- TiNb4Ge3 in I4/mcm: r2SCAN+SOC density of states within about 0.4 eV of the Fermi energy 0.597 states/eV per atom
- alpha-Ta2C in P-3m1, #164, Cl substitutional on C, 11.1% Cl doping: r²SCAN density of states within about 0.4 eV of the Fermi energy 0.361 states/eV per atom
- monoclinic PdNi4Cu3 in P2/c, #13, Pt substitutional on Pd, 1/4 substitution: WC density of states within about 0.4 eV of the Fermi energy 1.239 states/eV per atom, total spin magnetic moment of the cell 7.712 Bohr magnetons, maximum atom-resolved spin moment 0.493 Bohr magnetons
- monoclinic Sb3Te2Se2 in C2/m, #12, S substitutional on Te, 8.33% S doping: PBEsol density of states within about 0.4 eV of the Fermi energy 0.372 states/eV per atom
- rhombohedral Sc5N4 in R-3m, #166, neutral vacant Sc site (site 3 of 3), 36-atom supercell: r²SCAN density of states within about 0.4 eV of the Fermi energy 0.174 states/eV per atom
- triclinic In7N6As in P1, #1: LDA density of states within about 0.4 eV of the Fermi energy 0.062 states/eV per atom
- rhombohedral AgInSe2 in R-3m, #166, Ga substitutional on In, 1/7 substitution: OFR2 density of states within about 0.4 eV of the Fermi energy 0.326 states/eV per atom
- trigonal NbMoCoAl9 in P312, #149, Zn substitutional on Al (site 3 of 4), 1/27 substitution: PBEsol density of states within about 0.4 eV of the Fermi energy 0.700 states/eV per atom
- tetragonal MgTiPt6 in P4/mmm, #123, W substitutional on Ti, 1/4 substitution: PBEsol density of states within about 0.4 eV of the Fermi energy 0.528 states/eV per atom
- Mo4N3 in Imm2: HSE06 density of states within about 0.4 eV of the Fermi energy 0.326 states/eV per atom
- orthorhombic Sr2MnCu3Ge4 in C222, #21, Ta substitutional on Sr, 1/6 substitution: r²SCAN density of states within about 0.4 eV of the Fermi energy 0.357 states/eV per atom, spin polarisation of the electronic states near the Fermi level 5.82 %, maximum atom-resolved spin moment 3.946 Bohr magnetons
- Lu2Ir2O7 pyrochlore, P substitutional on O (next to 4 Lu), 1/28 substitution: r²SCAN density of states within about 0.4 eV of the Fermi energy 0.414 states/eV per atom
- In2TeSe in R-3m, Cl substituting for Se, 1 in 7: mBEEF density of states within about 0.4 eV of the Fermi energy 0.459 states/eV per atom
- orthorhombic CaMg5Ga2 in Immm, #71, Ge substitutional on Ga, 1/6 substitution: PBEsol density of states within about 0.4 eV of the Fermi energy 0.381 states/eV per atom
- tetragonal FePtCu2 in I-4m2, #119, Ag substitutional on Pt, 1/8 substitution: PBEsol density of states within about 0.4 eV of the Fermi energy 0.723 states/eV per atom, spin polarisation of the electronic states near the Fermi level -57.60 %, total spin magnetic moment of the cell 26.3 Bohr magnetons, maximum atom-resolved spin moment 2.936 Bohr magnetons
- K2IrO4 in C2/m, neutral Ir vacancy, 28-atom cell: PBEsol density of states within about 0.4 eV of the Fermi energy 0.625 states/eV per atom, spin polarisation of the electronic states near the Fermi level 45.26 %, total spin magnetic moment of the cell 0.998 Bohr magnetons